First-principles data

formula	space group	system	theory	remark	result	expt.
AuV	P4/nmm	fixed TiAu cell	PBEsol	-	orientationally averaged ρλ figure of merit 10.59 10⁻¹⁶ Ω m²; ρλ perpendicular to the c-axis 8.965 10⁻¹⁶ Ω m²; ρ × λ parallel to the c axis 16.58 10⁻¹⁶ Ω m²	-
W2NbMoC2	Pm	-	HSE06	doubtful: it includes the strain energy of another functional's geometry	E_form -0.21 eV per atom	-
Na2BeGeSe4	I-4	-	PBEsol	-	reciprocal of the direction-averaged inverse hole effective mass 0.468 m_e	-
La2Gd2ON3	Pm	-	r2SCAN	doubtful: the cell and its end members may not have kept one structure	mixing energy relative to GdLaO2 and GdLaN2 in the R-3m structure -65.83 meV/atom	-
rubidium hexabromostannate	I4/m	-	LDA	-	average volume per atom 30.9 Å³ per atom	-
SrZn5	P6/mmm	-	PBEsol	-	N(E) within ~0.2 eV of EF 0.374 states/eV per atom	-
VW3CN	Imm2	under biaxial strain of -1.5% in the (010) plane	PBEsol	without LO-TO splitting	highest Γ-point phonon frequency 797 cm⁻¹	-
YLiTeSe	R3m	-	PBEsol	without LO-TO splitting	highest Γ-point phonon frequency 247 cm⁻¹	-
CoTe5	P2/m	-	PBEsol	without LO-TO splitting	highest Γ-point phonon frequency 236 cm⁻¹	-
MgWRu2	P4/mmm	-	PBEsol	-	bulk resistivity at room temperature 14.4 uOhm cm	-
CuCsS	Cmcm	uniaxial strain ε = +2.4% along [010]	PBEsol	-	strain energy per atom 1.405 meV/atom; uniaxial stress σ (positive in tension) 0.571 GPa	-
powellite (calcium molybdate)	-	uniaxial strain ∥ [110]: +3%, transverse dimensions constant	HSE06+BSE	-	lowest direct exciton binding energy 1.472 eV; EX (lowest bright state) 3.924 eV; refractive index at λ = 589 nm from the Bethe–Salpeter equation 2.062	unstrained CaMoO4 (powellite, I41/a): refractive index 1.97 (at 589 nm, anisotropic crystal)
ordered In1.5Ga1.5N2Sb	P3m1	-	r2SCAN	-	crystallographic density Dx 6.307 g/cc; mean nearest-neighbor separation 2.159 angstrom; lattice parameter a 3.295 angstrom; lattice constant c 23.89 angstrom; average nearest-neighbor distance at the 4-coordinate N site 2.054 angstrom	-
GaBNP	P3m1	-1.5% biaxial strain in the (10-10) plane	r2SCAN	-	strain energy per atom 7.702 meV/atom; half-trace of the in-plane stress tensor (compression negative) -6.952 GPa	-
MgGePAs	R3m	-	HSE06	-	N(E) within ~0.2 eV of EF 0.054 states/eV per atom	-
AgBa2PO6	I4/m	-	N12	-	average volume per atom 13.1 Å³ per atom	-
MgScCu4	F-43m	-	r2SCAN	-	average volume per atom 14.3 Å³ per atom	-
ZnCs2Cl3F2	Amm2	-	HSE06	doubtful: the cell and its end members may not have kept one structure	mixing energy relative to Cs2ZnF5 and Cs2ZnCl5 in the P4/mmm structure -19.96 meV/atom	-
HP-Bi2O3	P31c	+0.8% biaxial strain in the (0001) plane	r2SCAN0+SOC	-	computed bandgap energy 3.72 eV	unstrained Bi2O3 (α, monoclinic, P21/c): band gap 2.85 eV
ordered Mg0.2Zn0.8Te	I-4	-	r2SCAN	-	computed bandgap energy 2.02 eV	-
ZrCu2Te3	C2/m	at 2 gigapascals	MACE-MPA-0 (machine-learned potential)	-	average volume per atom 24.3 Å³ per atom	-
AuGeP	P3m1	-	PET-OMat-S (machine-learned potential)	without LO-TO splitting	highest Γ-point phonon frequency 193 cm⁻¹	-
Rb3TeF	Pm-3m	under biaxial strain of +1% in the (001) plane	PBEsol	-	strain energy per atom 0.706 meV/atom; half-trace of the in-plane stress tensor (compression negative) 0.440 GPa	-
AgCa2O6I	R3	uniaxial strain ε = +4.5% along [1-100]	PBEsol	-	lattice constant c 14.91 angstrom; crystallographic density Dx 4.744 g/cc; mean nearest-neighbor separation 2.015 angstrom; distance from silver to the closest atom in its first coordination shell 2.201 angstrom; maximum distance from Ag to its first-shell neighbors 2.238 angstrom; mean ε_trans -2.232 %	-
Ba6ZrSe8	Fm-3m	-	r2SCAN	-	reciprocal of the direction-averaged inverse hole effective mass 0.719 m_e	-
tungsten digermanide	I4/mmm	uniaxial strain ∥ [100]: +1.5%, transverse dimensions constant	r2SCAN+SOC	-	N(E) within ~0.2 eV of EF 0.214 states/eV per atom; avg. Fermi velocity vF 4.401 10⁵ m/s; strain energy per atom 3.531 meV/atom; uniaxial stress σ (positive in tension) 4.973 GPa	-
Sn2AuInAg2	P-4m2	-	r2SCAN+rVV10	-	computed bandgap energy 0.00 eV	-
MoTiGe	Pmm2	fixed TiNbGe cell	r2SCAN	doubtful	free-carrier plasma energy averaged over all directions 2.627 eV	-
Bi3SbTe6	Pm	-	LDA	-	E_form -0.19 eV per atom	-
BSe	R-3m	at 1.5 GPa	HSE06+D3(BJ)	-	average volume per atom 14.9 Å³ per atom	-
Al3AsSb2	P3m1	under biaxial strain of -1.6% in the (0001) plane	r2SCAN	without LO-TO splitting	highest Γ-point phonon frequency 366 cm⁻¹	-
TiZr2Mo	Fm-3m	-	PBEsol	-	elastic stiffness c44 19.62 GPa; νH 0.424; polycrystalline P-wave velocity 4.662 km s⁻¹; shear sound speed (polycrystalline) 1.697 km s⁻¹; Debye temperature (elastic) 216.7 K	-